DFT results

We ran rev-vdW-DF2 on the reaction Ir(Me-amd)(CO)2* + O* → Ir(CO)2* + CH3NC(CH3)(O)NCH3* on Ir(111) (Me-amd: N,N'-dimethylacetamidinate) (remark: this method missed its lab check; only an estimate, as no saddle converged; further bonds break past the saddle) and found that its activation barrier from the separately adsorbed reactants is 1.45 eV.

We ran r²SCAN+rVV10//rev-vdW-DF2 on the reaction CH3CH2OH* + Cl* → CH3CH2O* + HCl* on Mo(110) (remark: the same calculation in rev-vdW-DF2 missed its lab check) and found that its activation barrier from the separately adsorbed reactants is 1.36 eV.

When the adsorbate reaction HF* + O* ⟶ OH* + F* on the (0001) surface of ruthenium is calculated with rev-vdW-DF2 (remark: this method missed its lab check), the activation barrier from the separately adsorbed reactants is 0.14 eV.

We ran RPBE//rev-vdW-DF2 on the reaction CHC(CF3)O* + O* → CC(CF3)O* + OH* on Rh(211) and found that its activation barrier from the separately adsorbed reactants is 1.04 eV.